Relaxed structures from a DFT study of the ligand transfer F* + CCl4 → Cl* + CFCl3, which hands Cl to the added Zr atom (originally bonded to 6 F) on β-ZrF4(100) with one added ZrF4 unit

They can include metastable forms and reference structures, such as a clean host or a free molecule. Learned potentials proposed many of the starting structures, and made any amorphous part.

A slab (CCl4F132Zr33), relaxed in r2SCAN+rVV10 with the first 54 atoms held:
170
Lattice="12.5928 0 0 3.1541 12.1914 0 0 0 30" pbc="T T F"
F 8.293 0.229 6.013
F 3.203 1.425 6
F 3.574 6.325 6.014
F 11.076 7.521 6
F 10.513 4.226 6.604
F 6.764 6.041 6.618
F 5.794 10.322 6.604
F 14.638 12.137 6.617
F 1.495 4.386 6.896
F 9.369 10.482 6.896
F 5.878 0.895 7.079
F 13.751 6.991 7.079
F 4.005 3.724 7.285
F 11.879 9.819 7.285
Zr 4.113 1.719 7.613
Zr 2.83 5.574 7.57
Zr 11.987 7.815 7.613
Zr 10.704 11.67 7.57
F 10.845 2.102 8.087
F 6.126 8.197 8.088
F 8.74 5.354 8.188
F 4.021 11.45 8.188
F 11.486 5.972 8.32
F 6.767 12.068 8.32
F 4.787 5.819 8.4
F 12.66 11.915 8.4
Zr 11.532 0.152 8.48
Zr 10.416 4.125 8.471
Zr 6.812 6.248 8.48
Zr 5.697 10.221 8.471
F 7.436 0.999 9.049
F 2.662 2.151 9
F 2.717 7.094 9.049
F 10.536 8.247 9.001
F 0.376 1.393 9.327
F 5.309 2.244 9.284
F 8.855 3.015 9.265
F 12.305 3.808 9.312
F 6.688 4.335 9.289
F 8.249 7.488 9.327
F 13.182 8.34 9.285
F 4.135 9.111 9.265
F 7.586 9.904 9.312
F 14.561 10.431 9.289
F 2.225 4.56 9.396
F 10.1 10.656 9.396
F 10.72 0.757 10.428
Zr 7.088 2.545 10.386
Zr 1.327 2.974 10.4
F 10.132 5.055 10.414
F 6.001 6.853 10.428
Zr 2.369 8.641 10.386
Zr 9.201 9.069 10.4
F 5.413 11.15 10.414
F 14.053 7.056 11.426
F 11.03 9.432 11.399
F 6.187 0.981 11.453
F 1.844 1.196 11.455
F 8.639 1.623 11.487
F 3.098 3.365 11.493
F 8.039 4.025 11.467
F 9.711 7.302 11.456
F 3.922 7.736 11.509
F 3.323 10.138 11.475
F 8.673 10.73 11.543
F 12.289 2.456 11.566
F 5.621 3.499 11.554
F 13.41 4.637 11.556
F 7.547 8.556 11.55
F 13.52 9.576 11.576
F 12.232 0.098 12.346
Zr 9.381 5.383 12.332
F 7.489 6.167 12.297
Zr 10.61 1.466 12.366
F 10.302 3.482 12.368
Zr 5.89 7.559 12.368
F 5.585 9.597 12.42
Zr 4.673 11.488 12.351
F 5.089 5.703 12.819
F 11.388 5.683 12.779
F 6.681 11.815 12.767
F 13.009 11.78 12.779
F 10.6 11.349 12.955
Zr 12.143 9.925 13.115
F 4.63 1.797 13.198
Zr 4.303 3.809 13.177
F 2.685 5.186 13.213
Zr 13.394 5.994 13.172
F 12.438 7.892 13.198
Zr 8.699 12.095 13.171
F 2.218 7.462 13.821
F 10.403 9.04 13.815
F 9.348 6.717 13.947
F 1.499 0.612 13.992
F 9.292 1.799 13.974
F 2.618 2.803 13.976
F 13.05 4.021 14.033
F 8.659 4.325 14.013
F 7.143 7.886 14.021
F 4.639 7.954 14.046
F 8.35 10.22 14.04
F 6.917 1.221 14.068
F 11.799 1.835 14.088
F 6.267 3.628 14.054
F 3.869 10.407 14.068
F 13.967 9.768 14.156
Zr 0.977 2.311 15.133
F 4.183 4.442 15.128
F 12.897 6.247 15.116
Zr 8.888 8.4 15.085
Zr 3.045 8.799 15.108
F 11.834 10.86 15.063
F 4.905 0.234 15.159
Zr 7.854 2.756 15.155
F 10.77 7.652 15.769
F 9.631 3.143 16.134
F 3.518 6.914 16.063
F 7.255 9.18 16.126
F 0.221 0.687 16.25
F 2.664 1.436 16.214
F 1.914 3.823 16.236
F 14.032 8.204 16.226
F 8.28 0.931 16.257
F 6.132 2.298 16.319
F 9.703 9.951 16.267
F 7.502 4.384 16.436
F 15.036 10.431 16.417
F 12.168 3.067 16.495
F 8.361 6.952 16.465
F 4.612 9.159 16.485
Zr 3.355 5.115 17.049
Zr 11.183 11.186 17.003
Zr 4.545 1.194 17.06
F 5.437 5.501 17.122
Zr 12.367 7.235 17.121
F 12.145 9.416 17.066
F 6.841 11.484 17.209
F 11.47 5.404 17.269
F 14.084 5.938 17.393
F 4.064 3.173 17.458
F 9.449 12.189 17.476
F 13.073 11.762 17.67
Zr 6.107 9.697 17.855
Zr 15.163 11.812 17.897
Zr 10.713 3.499 17.985
Zr 7.314 5.813 17.98
F 6.245 7.623 18.009
F 4.505 11.211 18.022
F 9.192 4.944 18.247
F 10.56 7.718 18.186
F 11.729 1.519 18.459
F 8.057 9.561 18.507
F 9.308 2.368 18.629
F 13.003 7.721 18.83
F 4.385 1.074 18.93
F 3.552 5.34 18.9
F 10.664 10.36 18.87
F 6.694 4.788 19.418
F 8.302 7.106 19.403
F 14.935 10.942 19.545
F 11.634 3.988 19.562
F 5.633 9.571 19.67
Zr 9.599 8.705 19.763
Cl 2.94 7.887 20.87
F 10.741 7.81 20.956
Cl 13.778 5.572 21.08
F 8.819 9.803 21.087
C 2.452 6.508 21.882
Cl 3.862 5.476 22.182
Cl 14.425 7.127 23.423

A slab (CCl4F132Zr33), relaxed in r2SCAN+rVV10 with the first 54 atoms held:
170
Lattice="12.5928 0 0 3.1541 12.1914 0 0 0 30" pbc="T T F"
F 8.293 0.229 6.013
F 3.203 1.425 6
F 3.574 6.325 6.014
F 11.076 7.521 6
F 10.513 4.226 6.604
F 6.764 6.041 6.618
F 5.794 10.322 6.604
F 14.638 12.137 6.617
F 1.495 4.386 6.896
F 9.369 10.482 6.896
F 5.878 0.895 7.079
F 13.751 6.991 7.079
F 4.005 3.724 7.285
F 11.879 9.819 7.285
Zr 4.113 1.719 7.613
Zr 2.83 5.574 7.57
Zr 11.987 7.815 7.613
Zr 10.704 11.67 7.57
F 10.845 2.102 8.087
F 6.126 8.197 8.088
F 8.74 5.354 8.188
F 4.021 11.45 8.188
F 11.486 5.972 8.32
F 6.767 12.068 8.32
F 4.787 5.819 8.4
F 12.66 11.915 8.4
Zr 11.532 0.152 8.48
Zr 10.416 4.125 8.471
Zr 6.812 6.248 8.48
Zr 5.697 10.221 8.471
F 7.436 0.999 9.049
F 2.662 2.151 9
F 2.717 7.094 9.049
F 10.536 8.247 9.001
F 0.376 1.393 9.327
F 5.309 2.244 9.284
F 8.855 3.015 9.265
F 12.305 3.808 9.312
F 6.688 4.335 9.289
F 8.249 7.488 9.327
F 13.182 8.34 9.285
F 4.135 9.111 9.265
F 7.586 9.904 9.312
F 14.561 10.431 9.289
F 2.225 4.56 9.396
F 10.1 10.656 9.396
F 10.72 0.757 10.428
Zr 7.088 2.545 10.386
Zr 1.327 2.974 10.4
F 10.132 5.055 10.414
F 6.001 6.853 10.428
Zr 2.369 8.641 10.386
Zr 9.201 9.069 10.4
F 5.413 11.15 10.414
F 14.053 7.055 11.426
F 11.028 9.429 11.401
F 6.187 0.981 11.453
F 1.845 1.196 11.455
F 8.639 1.624 11.487
F 3.098 3.365 11.494
F 8.039 4.026 11.466
F 9.709 7.301 11.456
F 3.922 7.736 11.508
F 3.324 10.138 11.474
F 8.67 10.73 11.541
F 12.29 2.456 11.566
F 5.621 3.498 11.555
F 13.41 4.637 11.555
F 7.548 8.555 11.552
F 13.521 9.576 11.577
F 12.232 0.098 12.344
Zr 9.381 5.383 12.332
F 7.488 6.167 12.301
Zr 10.61 1.466 12.366
F 10.303 3.483 12.368
Zr 5.89 7.559 12.369
F 5.584 9.597 12.421
Zr 4.673 11.488 12.35
F 5.088 5.702 12.819
F 11.389 5.684 12.778
F 6.68 11.814 12.769
F 13.009 11.781 12.777
F 10.6 11.348 12.949
Zr 12.144 9.927 13.116
F 4.631 1.796 13.2
Zr 4.302 3.809 13.178
F 2.685 5.186 13.214
Zr 13.394 5.994 13.171
F 12.44 7.893 13.197
Zr 8.699 12.094 13.171
F 2.22 7.462 13.82
F 10.411 9.039 13.824
F 9.349 6.718 13.946
F 1.497 0.611 13.991
F 9.292 1.799 13.975
F 2.617 2.802 13.976
F 13.05 4.021 14.031
F 8.659 4.325 14.014
F 7.141 7.888 14.026
F 4.639 7.951 14.046
F 8.354 10.216 14.039
F 6.918 1.216 14.071
F 11.799 1.832 14.088
F 6.266 3.626 14.054
F 3.867 10.408 14.066
F 13.966 9.771 14.16
Zr 0.975 2.31 15.133
F 4.182 4.443 15.13
F 12.894 6.25 15.115
Zr 8.89 8.399 15.087
Zr 3.047 8.8 15.107
F 11.831 10.873 15.055
F 4.904 0.228 15.16
Zr 7.854 2.755 15.156
F 10.762 7.645 15.781
F 9.626 3.146 16.141
F 3.521 6.914 16.072
F 7.263 9.186 16.134
F 2.666 1.434 16.21
F 1.912 3.822 16.236
F 14.037 8.2 16.219
F 0.228 0.688 16.257
F 8.28 0.936 16.264
F 6.131 2.296 16.319
F 9.703 9.948 16.271
F 7.496 4.388 16.431
F 15.04 10.425 16.429
F 12.163 3.074 16.487
F 8.359 6.954 16.467
F 4.619 9.164 16.473
F 12.151 9.416 17.039
Zr 11.184 11.186 17
Zr 4.544 1.191 17.058
Zr 3.348 5.11 17.052
F 5.424 5.487 17.142
Zr 12.376 7.241 17.12
F 6.832 11.484 17.213
F 11.468 5.415 17.27
F 14.075 5.937 17.39
F 4.062 3.167 17.453
F 9.446 12.184 17.474
F 13.074 11.761 17.667
Zr 6.102 9.695 17.85
Zr 15.159 11.817 17.904
Zr 10.719 3.51 17.989
Zr 7.309 5.812 17.978
F 6.227 7.621 17.986
F 4.496 11.191 18.04
F 9.191 4.953 18.247
F 10.586 7.732 18.208
F 11.728 1.529 18.447
F 8.048 9.565 18.531
F 9.316 2.384 18.646
F 13.037 7.754 18.816
F 4.384 1.072 18.928
F 3.509 5.304 18.91
F 10.687 10.353 18.858
F 6.696 4.79 19.421
F 8.271 7.121 19.38
F 11.666 3.996 19.549
F 14.92 11.018 19.582
F 5.641 9.54 19.671
Zr 9.592 8.703 19.759
Cl 3.312 7.942 20.84
F 10.564 7.656 20.978
F 8.967 9.908 21.074
Cl 13.778 6.003 21.298
C 1.998 7.439 21.928
Cl 13.431 8.772 22.085
Cl 2.685 7.075 23.521

A slab (CCl4F132Zr33), relaxed in r2SCAN+rVV10 with the first 54 atoms held:
170
Lattice="12.5928 0 0 3.1541 12.1914 0 0 0 30" pbc="T T F"
F 8.293 0.229 6.013
F 3.203 1.425 6
F 3.574 6.325 6.014
F 11.076 7.521 6
F 10.513 4.226 6.604
F 6.764 6.041 6.618
F 5.794 10.322 6.604
F 14.638 12.137 6.617
F 1.495 4.386 6.896
F 9.369 10.482 6.896
F 5.878 0.895 7.079
F 13.751 6.991 7.079
F 4.005 3.724 7.285
F 11.879 9.819 7.285
Zr 4.113 1.719 7.613
Zr 2.83 5.574 7.57
Zr 11.987 7.815 7.613
Zr 10.704 11.67 7.57
F 10.845 2.102 8.087
F 6.126 8.197 8.088
F 8.74 5.354 8.188
F 4.021 11.45 8.188
F 11.486 5.972 8.32
F 6.767 12.068 8.32
F 4.787 5.819 8.4
F 12.66 11.915 8.4
Zr 11.532 0.152 8.48
Zr 10.416 4.125 8.471
Zr 6.812 6.248 8.48
Zr 5.697 10.221 8.471
F 7.436 0.999 9.049
F 2.662 2.151 9
F 2.717 7.094 9.049
F 10.536 8.247 9.001
F 0.376 1.393 9.327
F 5.309 2.244 9.284
F 8.855 3.015 9.265
F 12.305 3.808 9.312
F 6.688 4.335 9.289
F 8.249 7.488 9.327
F 13.182 8.34 9.285
F 4.135 9.111 9.265
F 7.586 9.904 9.312
F 14.561 10.431 9.289
F 2.225 4.56 9.396
F 10.1 10.656 9.396
F 10.72 0.757 10.428
Zr 7.088 2.545 10.386
Zr 1.327 2.974 10.4
F 10.132 5.055 10.414
F 6.001 6.853 10.428
Zr 2.369 8.641 10.386
Zr 9.201 9.069 10.4
F 5.413 11.15 10.414
F 14.055 7.056 11.427
F 11.029 9.435 11.4
F 6.187 0.981 11.453
F 1.844 1.196 11.456
F 8.64 1.622 11.486
F 3.099 3.366 11.492
F 8.04 4.024 11.467
F 9.711 7.303 11.457
F 3.923 7.736 11.509
F 7.547 8.557 11.55
F 3.323 10.137 11.475
F 8.675 10.731 11.543
F 12.289 2.456 11.566
F 5.621 3.498 11.556
F 13.411 4.637 11.556
F 13.519 9.578 11.574
F 12.232 0.097 12.345
Zr 9.381 5.384 12.332
F 7.49 6.167 12.295
Zr 10.609 1.466 12.366
F 10.303 3.483 12.369
Zr 5.89 7.559 12.368
F 5.585 9.596 12.42
Zr 4.673 11.487 12.351
F 5.089 5.703 12.819
F 11.389 5.684 12.774
F 6.681 11.814 12.767
F 13.008 11.78 12.781
F 10.601 11.349 12.966
Zr 12.144 9.925 13.116
F 4.629 1.796 13.2
Zr 4.301 3.81 13.178
F 2.685 5.185 13.214
Zr 13.393 5.993 13.172
F 12.439 7.893 13.193
Zr 8.699 12.096 13.172
F 2.218 7.458 13.824
F 10.405 9.037 13.815
F 1.5 0.609 13.991
F 9.29 1.8 13.973
F 2.615 2.802 13.971
F 13.051 4.022 14.035
F 8.656 4.326 14.012
F 9.352 6.716 13.951
F 7.144 7.882 14.02
F 4.64 7.951 14.048
F 8.35 10.219 14.037
F 6.915 1.228 14.062
F 11.8 1.832 14.087
F 6.264 3.633 14.055
F 3.871 10.405 14.069
F 13.973 9.766 14.15
Zr 0.978 2.308 15.132
F 4.182 4.438 15.135
F 12.881 6.254 15.11
Zr 8.888 8.402 15.084
Zr 3.045 8.797 15.108
F 11.844 10.846 15.069
F 4.913 0.232 15.163
Zr 7.851 2.758 15.152
F 10.764 7.665 15.785
F 9.624 3.141 16.13
F 3.516 6.908 16.069
F 7.249 9.184 16.115
F 8.273 0.927 16.249
F 2.674 1.437 16.207
F 1.918 3.813 16.238
F 14.027 8.204 16.222
F 0.233 0.684 16.252
F 6.129 2.305 16.321
F 9.702 9.959 16.263
F 7.499 4.393 16.432
F 15.036 10.428 16.416
F 12.165 3.065 16.484
F 8.364 6.96 16.472
F 4.61 9.154 16.488
Zr 11.183 11.186 17.004
Zr 4.547 1.195 17.063
Zr 3.35 5.11 17.056
Zr 12.368 7.233 17.127
F 12.145 9.415 17.091
F 5.427 5.489 17.154
F 6.837 11.488 17.207
F 11.459 5.406 17.253
F 14.068 5.922 17.367
F 6.296 0.001 17.48
F 4.06 3.175 17.479
F 13.073 11.766 17.661
Zr 6.112 9.697 17.85
Zr 15.163 11.81 17.898
Zr 10.716 3.498 17.979
Zr 7.32 5.814 17.983
F 6.249 7.622 18.002
F 4.501 11.198 18.033
F 10.584 7.709 18.219
F 9.194 4.945 18.25
F 11.726 1.516 18.448
F 8.07 9.56 18.479
F 9.309 2.371 18.632
F 13.049 7.695 18.83
F 4.385 1.068 18.933
F 3.495 5.376 18.911
F 10.655 10.369 18.876
F 6.71 4.797 19.431
F 8.307 7.111 19.403
F 11.667 3.975 19.532
F 14.917 10.959 19.551
F 5.67 9.568 19.672
Zr 9.59 8.72 19.767
F 10.752 7.883 20.983
F 8.758 9.803 21.071
Cl 13.503 6.011 21.442
Cl 11.095 4.929 22.641
C 12.678 5.664 22.965
Cl 13.655 4.536 23.927
Cl 12.452 7.167 23.874

A slab (CCl4F132Zr33), relaxed in r2SCAN+rVV10 with the first 54 atoms held:
170
Lattice="12.5928 0 0 3.1541 12.1914 0 0 0 30" pbc="T T F"
F 8.293 0.229 6.013
F 3.203 1.425 6
F 3.574 6.325 6.014
F 11.076 7.521 6
F 10.513 4.226 6.604
F 6.764 6.041 6.618
F 5.794 10.322 6.604
F 14.638 12.137 6.617
F 1.495 4.386 6.896
F 9.369 10.482 6.896
F 5.878 0.895 7.079
F 13.751 6.991 7.079
F 4.005 3.724 7.285
F 11.879 9.819 7.285
Zr 4.113 1.719 7.613
Zr 2.83 5.574 7.57
Zr 11.987 7.815 7.613
Zr 10.704 11.67 7.57
F 10.845 2.102 8.087
F 6.126 8.197 8.088
F 8.74 5.354 8.188
F 4.021 11.45 8.188
F 11.486 5.972 8.32
F 6.767 12.068 8.32
F 4.787 5.819 8.4
F 12.66 11.915 8.4
Zr 11.532 0.152 8.48
Zr 10.416 4.125 8.471
Zr 6.812 6.248 8.48
Zr 5.697 10.221 8.471
F 7.436 0.999 9.049
F 2.662 2.151 9
F 2.717 7.094 9.049
F 10.536 8.247 9.001
F 0.376 1.393 9.327
F 5.309 2.244 9.284
F 8.855 3.015 9.265
F 12.305 3.808 9.312
F 6.688 4.335 9.289
F 8.249 7.488 9.327
F 13.182 8.34 9.285
F 4.135 9.111 9.265
F 7.586 9.904 9.312
F 14.561 10.431 9.289
F 2.225 4.56 9.396
F 10.1 10.656 9.396
F 10.72 0.757 10.428
Zr 7.088 2.545 10.386
Zr 1.327 2.974 10.4
F 10.132 5.055 10.414
F 6.001 6.853 10.428
Zr 2.369 8.641 10.386
Zr 9.201 9.069 10.4
F 5.413 11.15 10.414
F 14.053 7.056 11.426
F 11.03 9.431 11.399
F 6.187 0.981 11.453
F 1.844 1.196 11.455
F 8.639 1.623 11.487
F 3.098 3.366 11.494
F 8.039 4.025 11.467
F 9.71 7.302 11.456
F 3.922 7.736 11.509
F 3.324 10.138 11.474
F 8.672 10.73 11.543
F 12.289 2.456 11.566
F 5.621 3.499 11.555
F 13.41 4.637 11.556
F 7.547 8.556 11.55
F 13.52 9.576 11.577
F 12.232 0.098 12.346
Zr 9.381 5.383 12.332
F 7.489 6.167 12.298
Zr 10.61 1.466 12.367
F 10.303 3.482 12.368
Zr 5.89 7.559 12.368
F 5.585 9.597 12.42
Zr 4.673 11.488 12.351
F 5.089 5.703 12.819
F 11.389 5.683 12.779
F 6.681 11.815 12.767
F 13.009 11.78 12.778
F 10.6 11.349 12.954
Zr 12.143 9.926 13.116
F 4.631 1.797 13.198
Zr 4.303 3.809 13.178
F 2.685 5.186 13.214
Zr 13.395 5.994 13.172
F 12.438 7.892 13.199
Zr 8.699 12.095 13.171
F 2.219 7.462 13.821
F 10.404 9.04 13.815
F 9.349 6.717 13.947
F 1.499 0.612 13.992
F 9.292 1.798 13.974
F 2.619 2.803 13.977
F 13.051 4.021 14.032
F 8.658 4.325 14.013
F 7.143 7.887 14.022
F 4.64 7.952 14.047
F 8.351 10.219 14.041
F 6.918 1.22 14.068
F 11.8 1.836 14.087
F 6.267 3.628 14.055
F 3.868 10.407 14.067
F 13.967 9.768 14.157
Zr 0.977 2.312 15.133
F 4.183 4.443 15.13
F 12.899 6.246 15.117
Zr 8.889 8.4 15.086
Zr 3.046 8.798 15.108
F 11.833 10.862 15.062
F 4.905 0.233 15.159
Zr 7.854 2.755 15.155
F 10.77 7.651 15.769
F 9.633 3.143 16.132
F 3.519 6.914 16.067
F 7.258 9.18 16.128
F 0.221 0.688 16.249
F 2.664 1.436 16.214
F 1.915 3.823 16.238
F 14.033 8.203 16.224
F 8.28 0.932 16.258
F 6.131 2.298 16.319
F 9.703 9.95 16.269
F 7.503 4.383 16.435
F 15.037 10.428 16.42
F 12.167 3.069 16.492
F 8.363 6.951 16.465
F 4.615 9.159 16.483
Zr 11.183 11.186 17.003
Zr 4.544 1.193 17.059
Zr 3.356 5.113 17.054
F 5.437 5.499 17.126
Zr 12.369 7.237 17.122
F 12.146 9.416 17.062
F 6.841 11.483 17.209
F 11.472 5.406 17.27
F 14.084 5.939 17.396
F 4.064 3.171 17.457
F 9.449 12.188 17.475
F 13.074 11.761 17.668
Zr 6.107 9.697 17.854
Zr 15.163 11.813 17.896
Zr 10.714 3.5 17.984
Zr 7.316 5.813 17.98
F 6.247 7.622 18.003
F 4.505 11.21 18.022
F 9.194 4.946 18.247
F 10.563 7.719 18.189
F 11.728 1.521 18.453
F 8.051 9.562 18.519
F 9.308 2.37 18.629
F 13.008 7.734 18.826
F 4.384 1.072 18.929
F 3.548 5.328 18.906
F 10.663 10.358 18.868
F 6.698 4.789 19.419
F 8.303 7.108 19.4
F 11.643 3.982 19.557
F 14.936 10.96 19.552
F 5.613 9.554 19.665
Zr 9.601 8.704 19.766
Cl 2.92 7.876 20.851
Cl 13.686 5.607 21.048
F 10.734 7.799 20.961
F 8.837 9.807 21.097
C 2.21 6.654 21.929
Cl 3.513 5.675 22.627
Cl 13.918 7.484 23.222

A slab (CCl4F132Zr33), relaxed in r2SCAN+rVV10 with the first 54 atoms held:
170
Lattice="12.5928 0 0 3.1541 12.1914 0 0 0 30" pbc="T T F"
F 8.293 0.229 6.013
F 3.203 1.425 6
F 3.574 6.325 6.014
F 11.076 7.521 6
F 10.513 4.226 6.604
F 6.764 6.041 6.618
F 5.794 10.322 6.604
F 14.638 12.137 6.617
F 1.495 4.386 6.896
F 9.369 10.482 6.896
F 5.878 0.895 7.079
F 13.751 6.991 7.079
F 4.005 3.724 7.285
F 11.879 9.819 7.285
Zr 4.113 1.719 7.613
Zr 2.83 5.574 7.57
Zr 11.987 7.815 7.613
Zr 10.704 11.67 7.57
F 10.845 2.102 8.087
F 6.126 8.197 8.088
F 8.74 5.354 8.188
F 4.021 11.45 8.188
F 11.486 5.972 8.32
F 6.767 12.068 8.32
F 4.787 5.819 8.4
F 12.66 11.915 8.4
Zr 11.532 0.152 8.48
Zr 10.416 4.125 8.471
Zr 6.812 6.248 8.48
Zr 5.697 10.221 8.471
F 7.436 0.999 9.049
F 2.662 2.151 9
F 2.717 7.094 9.049
F 10.536 8.247 9.001
F 0.376 1.393 9.327
F 5.309 2.244 9.284
F 8.855 3.015 9.265
F 12.305 3.808 9.312
F 6.688 4.335 9.289
F 8.249 7.488 9.327
F 13.182 8.34 9.285
F 4.135 9.111 9.265
F 7.586 9.904 9.312
F 14.561 10.431 9.289
F 2.225 4.56 9.396
F 10.1 10.656 9.396
F 10.72 0.757 10.428
Zr 7.088 2.545 10.386
Zr 1.327 2.974 10.4
F 10.132 5.055 10.414
F 6.001 6.853 10.428
Zr 2.369 8.641 10.386
Zr 9.201 9.069 10.4
F 5.413 11.15 10.414
F 14.052 7.056 11.426
F 11.029 9.429 11.4
F 6.186 0.981 11.453
F 1.845 1.197 11.455
F 8.639 1.624 11.487
F 3.099 3.365 11.494
F 8.039 4.026 11.466
F 9.709 7.301 11.456
F 3.922 7.736 11.508
F 3.324 10.138 11.474
F 8.671 10.73 11.542
F 12.289 2.456 11.566
F 5.621 3.497 11.555
F 13.41 4.637 11.555
F 7.547 8.556 11.551
F 13.521 9.576 11.577
F 12.232 0.098 12.344
Zr 9.381 5.383 12.332
F 7.488 6.168 12.301
Zr 10.61 1.466 12.366
F 10.303 3.483 12.369
Zr 5.89 7.558 12.369
F 5.584 9.597 12.421
Zr 4.673 11.488 12.35
F 5.088 5.702 12.819
F 11.389 5.684 12.778
F 6.68 11.814 12.769
F 13.009 11.781 12.777
F 10.6 11.348 12.949
Zr 12.143 9.927 13.116
F 4.63 1.795 13.2
Zr 4.302 3.809 13.178
F 2.684 5.185 13.213
Zr 13.394 5.994 13.171
F 12.44 7.894 13.199
Zr 8.699 12.094 13.171
F 2.22 7.462 13.821
F 10.409 9.039 13.821
F 9.349 6.717 13.947
F 1.497 0.611 13.991
F 9.292 1.799 13.975
F 2.618 2.803 13.977
F 13.05 4.02 14.031
F 8.658 4.325 14.012
F 7.141 7.888 14.026
F 4.639 7.951 14.047
F 8.353 10.218 14.04
F 6.918 1.218 14.07
F 11.799 1.831 14.089
F 6.265 3.626 14.055
F 3.867 10.409 14.066
F 13.967 9.771 14.159
Zr 0.975 2.31 15.133
F 4.181 4.445 15.13
F 12.895 6.248 15.114
Zr 8.89 8.399 15.086
Zr 3.047 8.8 15.107
F 11.83 10.87 15.055
F 4.906 0.229 15.16
Zr 7.854 2.755 15.155
F 10.764 7.646 15.78
F 9.626 3.146 16.139
F 3.521 6.916 16.075
F 7.263 9.186 16.134
F 2.666 1.434 16.21
F 1.911 3.821 16.237
F 14.035 8.2 16.218
F 0.228 0.687 16.257
F 8.28 0.934 16.262
F 6.132 2.296 16.32
F 9.704 9.948 16.27
F 7.496 4.389 16.429
F 15.039 10.424 16.43
F 12.162 3.073 16.486
F 8.36 6.955 16.467
F 4.619 9.166 16.471
F 12.151 9.416 17.041
Zr 11.184 11.186 17
Zr 4.545 1.191 17.059
Zr 3.348 5.11 17.053
F 5.424 5.488 17.141
Zr 12.376 7.241 17.121
F 6.832 11.483 17.212
F 11.469 5.415 17.27
F 14.076 5.938 17.392
F 4.062 3.167 17.452
F 9.447 12.184 17.475
F 13.074 11.761 17.667
Zr 6.102 9.695 17.85
Zr 15.159 11.817 17.905
Zr 10.718 3.509 17.988
Zr 7.309 5.812 17.977
F 6.227 7.621 17.985
F 4.496 11.191 18.042
F 9.19 4.953 18.246
F 10.586 7.731 18.207
F 11.728 1.529 18.448
F 8.048 9.565 18.53
F 9.314 2.383 18.643
F 13.036 7.754 18.817
F 4.383 1.07 18.929
F 3.511 5.302 18.91
F 10.686 10.352 18.858
F 6.697 4.788 19.419
F 8.271 7.12 19.38
F 11.662 3.996 19.55
F 14.919 11.018 19.583
F 5.641 9.54 19.671
Zr 9.591 8.703 19.758
Cl 3.32 7.939 20.832
F 10.568 7.659 20.977
F 8.962 9.905 21.073
Cl 13.789 5.998 21.293
C 2.01 7.432 21.923
Cl 13.443 8.764 22.087
Cl 2.704 7.065 23.513
